Calculated properties

Crystal & Theory & Remark & Bond dissociation energy at 0 K [eV] \\
\hline
the gas-phase dissociation TiF(OH) → Ti(OH) + F & B2GP-PLYP-D3(BJ)//ωB97X-D3(BJ) & not checked against measurements; a ground state's spin is unsure & 6.66 \\